According to r2SCAN, the sodium lanthanum copper antimonide NaLa16Cu15Sb32 in I-42m has a formation energy of -0.83 eV/atom.
At the r2SCAN level, MgPd4Au intermetallic in Cmmm shows a formation energy of -0.37 eV/atom.
At the r2SCAN level, ScB12 in Fm-3m shows a formation energy of -0.23 eV/atom.
At the r2SCAN level, LiPr3Rh3 intermetallic in Cmcm shows a formation energy of -0.57 eV/atom.
According to r²SCAN+rVV10, NiB12S11O54 in P1 has a formation energy of -1.70 eV/atom.
According to r2SCAN, Nd2Co2Al in Immm has a formation energy of -0.15 eV/atom.
According to HSE06, the barium tin oxide Ba3SnO5 in P4/ncc has a formation energy of -2.37 eV/atom.
According to r2SCAN, Ni2LaGeSb in P4/nmm has a formation energy of -0.76 eV/atom.
According to r2SCAN, SrIn2Sn2 intermetallic in P-3m1 has a formation energy of -0.38 eV/atom.
At the r²SCAN+rVV10 level, As2Te2S in P21/c shows a formation energy of -0.06 eV/atom.
At the r2SCAN level, the zinc chromium hafnium oxide Zn16CrHf7O32 in C2/m shows a formation energy of -2.40 eV/atom.
At the r2SCAN level, Nb4SiC2 in P63/mmc shows a formation energy of -0.54 eV/atom.
According to r2SCAN, LaMg10Pd2 intermetallic in Fmmm has a formation energy of -0.28 eV/atom.
According to PBEsol, the lithium palladium hydride Li2Pd2H in P4/mmm has a formation energy of -0.41 eV/atom.
At the r2SCAN level, PtSi15C16 in Cm shows a formation energy of -0.13 eV/atom.
At the r2SCAN level, the lithium nickel niobium oxide Li24NiNb7O28 in P1 shows a formation energy of -2.40 eV/atom.